Simulation summary

formula, symmetry, case, theory, remark, result
delafossite ScCuO2, "R-3m, rhombohedral", -, TASK, -, electron effective mass m* 0.73 m_e
Ga1 In3 S4, "Cm, monoclinic", "ε_biax = +2% in the (100) plane, all other strains zero", rSCAN, -, calculated Eg^dir 0.908 eV
Hf1 O8 Sn3, "Cmmm, orthorhombic", -, PBEsol, without LO-TO splitting, ω_max(Γ) 753 cm-1
Co1 Cu3 Ni2 Sn6, "P3m1, trigonal", at the lattice parameters of CoAu2Cu3Sn6, PBEsol, -, electronic density of states near the Fermi level (within about 0.4 eV) 0.575 states/eV per atom
MoFeIr2, P4/mmm, -, MACE-MPA-0 (machine-learned potential), -, ΔEf -0.2 eV/atom
Cd3 S1 Se3 Zn1, "P3m1, trigonal", -, SCAN0, -, calculated Eg^dir 2.485 eV
Co1 Mn1 Si1, "Cm, monoclinic", -, PBEsol, not the ground state; doubtful, ΔEf -0.5 eV/atom
TaMo3Se6Te2, Cm, -2% uniaxial strain along [100], HSE06+D3(BJ), -, calculated bandgap 0.0 eV
Ga5Al3Se7S, P3m1, +3% shear strain between [11-20] and [0001], HSE06+D3(BJ), -, calculated Eg^dir 1.764 eV
Cl3 Co1 Li1, "Cmc2_1, orthorhombic", -, r²SCAN+D3(BJ), -, ΔEf -1.5 eV/atom
Br6 Nb1 V1, "Fm-3m, cubic", 1 GPa, vdW-DF, -, net magnetization 0.2 μ_B/atom
Ag3 Ga2 Te6 Tl1, "I-4, tetragonal", -, r²SCAN+SOC, doubtful: the gap is so narrow that the bands may be crossed or inverted, calculated bandgap 0.1 eV
Al1 Ga7 N8, "Cm, monoclinic", 8 GPa, r2SCAN, -, hole effective mass (harmonic mean over directions) 0.598 m_e
Bi3 In2 Sb1, "P-6m2, hexagonal", -1.5% [0001] uniaxial strain, r2SCAN, "doubtful: the k-mesh, or the interpolation on it, may be too coarse", mean transverse normal strain 0.286 %
F1 Na3 Te1, "Pm-3m, cubic", -, LDA, -, volume 19 Å^3/atom
Ni2Co3, I4/mmm, -, PET-OMat-S (machine-learned potential), -, bulk modulus K 177 GPa
Cu1 Fe1 Ir6, "P4/mmm, tetragonal", -1.2% [110] uniaxial strain, LAK, -, electronic density of states near the Fermi level (within about 0.2 eV) 0.876 states/eV per atom; spin polarization ratio near the Fermi energy -6.14 %; maximum local spin moment 3.326 μB
Ag1 Ca1 Ga3, "I-4m2, tetragonal", -, LDA, -, volume 19 Å^3/atom
Cr1 Mo1 N4 Ru2, "P3m1, trigonal", -, PBEsol, -, volume 9 Å^3/atom
Co1 Cr1 H6, "R-3, rhombohedral", -, r2SCAN, -, calculated bandgap 0.7 eV
Pd1 Ti5, "P4/mmm, tetragonal", +0.8% [001] uniaxial strain, LDA, -, electronic density of states near the Fermi level (within about 0.2 eV) 1.287 states/eV per atom
Co1 F1 O1, "P4_12_12, tetragonal", at the lattice parameters of TiOF, PBEsol+DMFT, -, calculated bandgap 2.9 eV
KAlTe2, C2/c, -, r2SCAN, -, ΔEf -0.9 eV/atom
Y3Se4, R-3m, -, r²SCAN+rVV10, -, ΔEf -2.1 eV/atom